Relaxed structures from a DFT study of the reaction AlCl3* → AlCl2* + Cl* on Al-terminated RuAl(100) precovered with 1.9 tmm per nm²

They can include metastable forms and reference structures, such as a clean host or a free molecule. Learned potentials proposed many of the starting structures, and made any amorphous part.

A slab (Al48C8H12Ru36), relaxed in rev-vdW-DF2 with the first 48 atoms held:
104
Lattice="10.7907 0 0 -4.1503 9.9606 0 0 0 27.5" pbc="T T F"
Al 0 0 6
Al 4.15 0.83 6
Al 8.3 1.66 6
Al 1.66 2.49 6
Al 5.81 3.32 6
Al -0.83 4.15 6
Al 3.32 4.98 6
Al 7.471 5.81 6
Al 0.83 6.64 6
Al 4.98 7.471 6
Al -1.66 8.3 6
Al 2.49 9.131 6
Ru 2.075 0.415 7.496
Ru 6.225 1.245 7.496
Ru -0.415 2.075 7.496
Ru 3.735 2.905 7.496
Ru 7.886 3.735 7.496
Ru 1.245 4.565 7.496
Ru 5.395 5.395 7.496
Ru -1.245 6.225 7.496
Ru 2.905 7.056 7.496
Ru 7.055 7.886 7.496
Ru 0.415 8.716 7.496
Ru 4.565 9.546 7.496
Al 0 0 8.993
Al 4.15 0.83 8.993
Al 8.3 1.66 8.993
Al 1.66 2.49 8.993
Al 5.81 3.32 8.993
Al -0.83 4.15 8.993
Al 3.32 4.98 8.993
Al 7.471 5.81 8.993
Al 0.83 6.64 8.993
Al 4.98 7.471 8.993
Al -1.66 8.3 8.993
Al 2.49 9.131 8.993
Ru 2.075 0.415 10.489
Ru 6.225 1.245 10.489
Ru -0.415 2.075 10.489
Ru 3.735 2.905 10.489
Ru 7.886 3.735 10.489
Ru 1.245 4.565 10.489
Ru 5.395 5.395 10.489
Ru -1.245 6.225 10.489
Ru 2.905 7.056 10.489
Ru 7.055 7.886 10.489
Ru 0.415 8.716 10.489
Ru 4.565 9.546 10.489
Al -0.002 0.023 11.964
Al 4.163 0.86 12.005
Al 8.298 1.637 11.984
Al 1.683 2.514 12.005
Al 5.786 3.287 12.002
Al -0.804 4.152 11.988
Al 3.299 4.946 12.002
Al 7.459 5.809 11.95
Al 0.81 6.629 11.984
Al 4.983 7.459 11.951
Al -1.638 8.308 11.964
Al 2.482 9.155 11.989
Ru 7.886 3.702 13.441
Ru 2.874 7.043 13.441
Ru 2.085 0.43 13.519
Ru -0.432 2.108 13.542
Ru 5.369 5.356 13.518
Ru -1.25 6.206 13.5
Ru 7.066 7.902 13.469
Ru 0.452 8.712 13.542
Ru 4.549 9.534 13.502
Ru 6.255 1.236 13.602
Ru 1.225 4.589 13.602
Ru 3.778 2.97 13.666
Al 7.456 5.803 14.691
Al 4.979 7.454 14.692
Al 10.773 0.006 14.752
Al 4.175 0.831 14.809
Al 1.651 2.514 14.809
Al -1.647 8.287 14.752
Al 8.324 1.597 14.953
Al 5.94 3.348 15.046
Al -0.947 4.155 15.003
Al 3.296 5.111 15.046
Al 0.762 6.638 14.952
Al 2.539 9.024 15.004
C -1.638 4.062 17.049
C 2.714 8.351 17.05
C 8.319 1.738 17.082
C 6.653 3.561 17.071
C 3.216 5.851 17.071
C 0.892 6.685 17.082
C 8.04 3.135 17.157
C 2.287 6.966 17.157
H -1.877 5.093 17.343
H 3.758 8.526 17.346
H 7.524 1.065 17.416
H 9.32 1.422 17.399
H 6.484 4.609 17.355
H 0.577 5.69 17.414
H 4.248 6.099 17.356
H 0.213 7.486 17.398
H 5.971 2.897 17.624
H -0.744 3.703 17.582
H 2.867 4.965 17.624
H 2.038 9.037 17.582
